Simulation summary

## ZnHfN2 in I-42d, +1.6% biaxial strain in the (001) plane
HSE06 results
calculated Eg: 3.29 eV

## trigonal ordered Ge0.75Si0.25 in P3m1, #156, +1% biaxial strain in the (0001) plane
GFN1-xTB (tight binding) results
atomic volume: 24.1 A^3/atom